Within r²SCAN, rhombohedral Sc4Si3GeO14 (R-3m, no. 166) is found to have a density of 4.508 g/cm³, a mean distance to the nearest neighbour of 1.854 Å, a lattice constant a of 6.621 Å, a lattice constant c of 16.32 Å, a mean distance from Si to its 6 nearest neighbours of 1.782 Å and a mean distance from Ge to its 6 nearest neighbours of 1.873 Å. Within HSE, orthorhombic Zn3TeS2 (Cmc2_1, no. 36) is found to have a density of 4.743 g/cm³, a mean distance to the nearest neighbour of 2.408 Å, a lattice constant a of 12.00 Å, a lattice constant b of 6.910 Å, a lattice constant c of 6.549 Å and a mean distance from Te to its 4 nearest neighbours of 2.639 Å. monoclinic CdHgZn8Se6Te4 (C2, no. 5) was studied in HSE, where its density equals 5.699 g/cm³, its mean distance to the nearest neighbour equals 2.543 Å, its lattice constant a equals 5.954 Å, its lattice constant b equals 29.93 Å, its lattice constant c equals 5.953 Å and its β of the conventional cell equals 90.25 °. TaMn4Cr (Amm2) was studied in GGA-PBEsol, where its density equals 10.52 g/cm³, its mean distance to the nearest neighbour equals 2.409 Å, its lattice constant a equals 2.927 Å, its lattice constant b equals 4.051 Å, its lattice constant c equals 12.05 Å and its mean distance from Cr to its 8 nearest neighbours equals 2.456 Å. Within r²SCAN, Ti3PdPt2In3 (P-6) is found to have a density of 10.32 g/cm³, a mean distance to the nearest neighbour of 2.735 Å, a lattice constant a of 7.607 Å, a lattice constant c of 3.162 Å, a mean distance from Pd to its 11 nearest neighbours of 2.889 Å and a mean distance from Pt to its 11 nearest neighbours of 2.851 Å. Within r²SCAN, PtCdAg3 (Cm) is found to have a density of 12.17 g/cm³, a mean distance to the nearest neighbour of 2.846 Å, a lattice constant a of 9.001 Å, a lattice constant b of 4.150 Å, a lattice constant c of 6.379 Å and a β of the conventional cell of 133.7 °. Within r²SCAN, tetragonal Cu5Zn4Sn (P4/mmm, no. 123) is found to have a density of 8.536 g/cm³, a mean distance to the nearest neighbour of 2.567 Å and a mean distance from Sn to its 14 nearest neighbours of 2.984 Å. cubic TiCuNiAl (F-43m, no. 216) was studied in r²SCAN, where its density equals 6.337 g/cm³, its mean distance to the nearest neighbour equals 2.560 Å, its mean distance from Cu to its 8 nearest neighbours equals 2.560 Å and its mean distance from Ni to its 8 nearest neighbours equals 2.560 Å. orthorhombic CoNi5Cu10 (Cmmm, no. 65) was studied in r²SCAN, where its density equals 9.224 g/cm³, its mean distance to the nearest neighbour equals 2.472 Å, its lattice constant a equals 7.105 Å, its lattice constant b equals 9.973 Å, its lattice constant c equals 5.020 Å and its mean distance from Ni to its 12 nearest neighbours equals 2.501 Å. Au2Ag4In3Sn (Amm2) was studied in r²SCAN, where its density equals 10.60 g/cm³, its mean distance to the nearest neighbour equals 2.834 Å, its lattice constant a equals 5.202 Å, its lattice constant b equals 5.224 Å, its mean distance from In to its 10 nearest neighbours equals 3.041 Å and its mean distance from Sn to its 10 nearest neighbours equals 3.059 Å. Within HSE, Mg3ZnMo4O16 (C2) is found to have a density of 4.945 g/cm³, a mean distance to the nearest neighbour of 1.844 Å, a lattice constant a of 9.385 Å, a lattice constant b of 11.42 Å, a lattice constant c of 6.776 Å and a β of the conventional cell of 134.0 °. BaSrSO (I-4m2) was studied in HSE, where its density equals 4.521 g/cm³, its mean distance to the nearest neighbour equals 2.647 Å, its lattice constant a equals 5.956 Å, its lattice constant c equals 11.31 Å, its mean distance from O to its 6 nearest neighbours equals 2.839 Å and its mean distance from S to its 6 nearest neighbours equals 3.036 Å.